| compound | system | theory | remark | wave number (harmonic) [cm⁻¹] | ω_harm (D in place of H) [cm⁻¹] |
|---|---|---|---|---|---|
| (101) surface of α-cristobalite SiO2 with 4.9 Q³ silanols/nm² | band of the bend of OH bonded to Hf and Si (one mode per cell) at the reacting site after the step O-H* + HfBr4 → O-HfBr3* + HBr, slab model with a cell area of 1.6 nm² | r2SCAN+rVV10 | such values missed their lab check in r2SCAN+rVV10; the product may have lower forms | 1151 | 873 |